Computed values

orthorhombic Lu₃LaO₆ (space group #31) / MACE-MPA-0+D3(BJ) (machine-learned potential) / excess enthalpy over a mechanical mixture of Pnma La₂O₃ and Pnma Lu₂O₃ 22.46 meV per atom